formula & symmetry & case & functional & remark & result \\
\hline
La$_{2}$Ni$_{2}$I & P$\bar{6}$m2, #187 & relaxed using the r2SCAN functional & PBEsol + Boltzmann transport with a constant mean free path & the same calculation in r2SCAN missed its lab check; without dispersion, so weakly bound layers or chains may lie too far apart; the mean Hall coefficient's sign depends on the scattering that is assumed; so anisotropic that a polycrystal's value can lie far from the mean & ordinary Hall coefficient for B ∥ a and ω$_{cτ}$ ≪ 1 at 295 K (R$_{H}$ < 0 for electrons) -2.83 ×10⁻¹⁰ m³/C; weak-field ordinary Hall constant at 295 K for a c-axis field (positive if hole-like) 7.70 ×10⁻¹⁰ m³/C; orientationally averaged weak-field ordinary Hall coefficient at 295 K 0.684 ×10⁻¹⁰ m³/C \\
β-NbPt$_{3}$ & - & structure optimized with r2SCAN, axes chosen so that c > b > a & LAK + Boltzmann transport with a constant relaxation time & the same calculation in r2SCAN missed its lab check on Hall coefficients for a constant mean free path; the mean Hall coefficient's sign depends on the scattering that is assumed; so anisotropic that a polycrystal's value can lie far from the mean & orientationally averaged weak-field ordinary Hall coefficient at 295 K 1.99 ×10⁻¹⁰ m³/C \\
cubic nickel diphosphide & - & relaxed using the r2SCAN functional & PBEsol + Boltzmann transport with a constant relaxation time & the same calculation in r2SCAN missed its lab check on Hall coefficients for a constant mean free path; it has a gap, or nearly one, in some functional, so may be no metal & ordinary low-field Hall coefficient R$_{H}$ at 295 K (negative for electrons) 139 ×10⁻¹⁰ m³/C \\
Zr$_{2}$Ni$_{7}$ & C2/m, #12 & structure optimized with r2SCAN, axes chosen so that b > c > a & LAK + Boltzmann transport with a constant relaxation time & the same calculation in r2SCAN missed its lab check on Hall coefficients for a constant mean free path & orientationally averaged weak-field ordinary Hall coefficient at 295 K 2.20 ×10⁻¹⁰ m³/C \\
SrZn$_{11}$ & I4$_{1}$/amd, #141 & relaxed using the r2SCAN functional & HSE06 + Boltzmann transport with a constant mean free path & the same calculation in r2SCAN missed its lab check; the mean Hall coefficient's sign depends on the scattering that is assumed & ordinary Hall coefficient for B ∥ a and ω$_{cτ}$ ≪ 1 at 295 K (R$_{H}$ < 0 for electrons) 2.98 ×10⁻¹⁰ m³/C; weak-field ordinary Hall constant at 295 K for a c-axis field (positive if hole-like) -0.435 ×10⁻¹⁰ m³/C; orientationally averaged weak-field ordinary Hall coefficient at 295 K 1.84 ×10⁻¹⁰ m³/C \\
YNiSn & Pnma, #62 & geometry optimized at the r²SCAN level, axis convention b < a < c & PBEsol + Boltzmann transport with a constant mean free path & the same calculation in r2SCAN missed its lab check; so anisotropic that a polycrystal's value can lie far from the mean & ordinary Hall coefficient for B ∥ a and ω$_{cτ}$ ≪ 1 at 295 K (R$_{H}$ < 0 for electrons) 5.17 ×10⁻¹⁰ m³/C; initial slope dρ_H/dB of the ordinary Hall resistivity for B ∥ b at 295 K (negative if electron-like) -0.433 ×10⁻¹⁰ m³/C; weak-field ordinary Hall constant at 295 K for a c-axis field (positive if hole-like) 2.85 ×10⁻¹⁰ m³/C; orientationally averaged weak-field ordinary Hall coefficient at 295 K 2.53 ×10⁻¹⁰ m³/C \\
AuPb$_{3}$ & I$\bar{4}$2m, #121 & relaxed using the r2SCAN functional & r²SCAN + SOC + Boltzmann transport with a constant relaxation time & the same calculation in r2SCAN missed its lab check on Hall coefficients for a constant mean free path; a component's sign depends on the scattering that is assumed & ordinary Hall coefficient for B ∥ a and ω$_{cτ}$ ≪ 1 at 295 K (R$_{H}$ < 0 for electrons) -2.01 ×10⁻¹⁰ m³/C; weak-field ordinary Hall constant at 295 K for a c-axis field (positive if hole-like) -2.75 ×10⁻¹⁰ m³/C; orientationally averaged weak-field ordinary Hall coefficient at 295 K -2.26 ×10⁻¹⁰ m³/C \\
MgZn2-type KPb$_{2}$ & - & relaxed using the r2SCAN functional & r²SCAN + SOC + Boltzmann transport with a constant relaxation time & the same calculation in r2SCAN missed its lab check on Hall coefficients for a constant mean free path & ordinary Hall coefficient for B ∥ a and ω$_{cτ}$ ≪ 1 at 295 K (R$_{H}$ < 0 for electrons) -0.909 ×10⁻¹⁰ m³/C; weak-field ordinary Hall constant at 295 K for a c-axis field (positive if hole-like) -1.61 ×10⁻¹⁰ m³/C; orientationally averaged weak-field ordinary Hall coefficient at 295 K -1.14 ×10⁻¹⁰ m³/C \\
BaIrIn4 & Pmma & r2SCAN structure, axes b < c < a & r²SCAN + SOC + Boltzmann transport with a constant relaxation time & the same calculation in r2SCAN missed its lab check on Hall coefficients for a constant mean free path & ordinary Hall coefficient for B ∥ a and ω$_{cτ}$ ≪ 1 at 295 K (R$_{H}$ < 0 for electrons) 9.97 ×10⁻¹⁰ m³/C; initial slope dρ_H/dB of the ordinary Hall resistivity for B ∥ b at 295 K (negative if electron-like) 19.2 ×10⁻¹⁰ m³/C; weak-field ordinary Hall constant at 295 K for a c-axis field (positive if hole-like) 5.76 ×10⁻¹⁰ m³/C; orientationally averaged weak-field ordinary Hall coefficient at 295 K 11.6 ×10⁻¹⁰ m³/C \\
YRuB$_{2}$ & Pnma, #62 & geometry optimized at the r²SCAN level, axis convention b < a < c & HSE06 + Boltzmann transport with a constant relaxation time & the same calculation in r2SCAN missed its lab check on Hall coefficients for a constant mean free path & ordinary Hall coefficient for B ∥ a and ω$_{cτ}$ ≪ 1 at 295 K (R$_{H}$ < 0 for electrons) 6.23 ×10⁻¹⁰ m³/C; initial slope dρ_H/dB of the ordinary Hall resistivity for B ∥ b at 295 K (negative if electron-like) 8.12 ×10⁻¹⁰ m³/C; weak-field ordinary Hall constant at 295 K for a c-axis field (positive if hole-like) 6.02 ×10⁻¹⁰ m³/C; orientationally averaged weak-field ordinary Hall coefficient at 295 K 6.79 ×10⁻¹⁰ m³/C \\
Pd2In3 & P-3m1 & r2SCAN structure & HSE06 + Boltzmann transport with a constant relaxation time & the same calculation in r2SCAN missed its lab check on Hall coefficients for a constant mean free path & ordinary Hall coefficient for B ∥ a and ω$_{cτ}$ ≪ 1 at 295 K (R$_{H}$ < 0 for electrons) 2.07 ×10⁻¹⁰ m³/C; weak-field ordinary Hall constant at 295 K for a c-axis field (positive if hole-like) 3.39 ×10⁻¹⁰ m³/C; orientationally averaged weak-field ordinary Hall coefficient at 295 K 2.51 ×10⁻¹⁰ m³/C \\
LaZn4 & Cmcm & r2SCAN structure, axes c < a < b & PBEsol + Boltzmann transport with a constant mean free path & the same calculation in r2SCAN missed its lab check & ordinary Hall coefficient for B ∥ a and ω$_{cτ}$ ≪ 1 at 295 K (R$_{H}$ < 0 for electrons) 1.61 ×10⁻¹⁰ m³/C; initial slope dρ_H/dB of the ordinary Hall resistivity for B ∥ b at 295 K (negative if electron-like) -1.08 ×10⁻¹⁰ m³/C; weak-field ordinary Hall constant at 295 K for a c-axis field (positive if hole-like) -3.83 ×10⁻¹⁰ m³/C; orientationally averaged weak-field ordinary Hall coefficient at 295 K -1.10 ×10⁻¹⁰ m³/C \\